Computed values

Ni2UGe2 (I4/mmm, no. 139), (001) surface, half a layer of U termination above Ge
functional: r2SCAN
surface formation energy: 1.62 J m⁻²

SnCdAg2Se2S2 (Fmm2, no. 42), (112) surface, SnCdAg2Se2S2 termination above SnCdAg2Se2S2, from the bulk band edges
functional: r2SCAN+rVV10
ionisation energy: 5.78 eV

2H-WSe2 (P6_3/mmc, no. 194), complex formed by a Ta dopant on a W site and a Se vacancy defect (TaW–VSe)
functional: r2SCAN
lowest energy found relative to the nearest-neighbour configuration for defects 4.14 Å apart in charge state -1: 0.02 eV
lowest energy found relative to the nearest-neighbour configuration for defects 4.81 Å apart in charge state -1: 0.08 eV
lowest energy found relative to the nearest-neighbour configuration for defects 5.28 Å apart in charge state -1: 0.05 eV

ScTi4N5 (Immm), (011) surface, ending in half a plane of Sc over N
functional: r2SCAN
perpendicular relaxation of the outermost scandium atoms away from the slab's central plane: 0.03 Å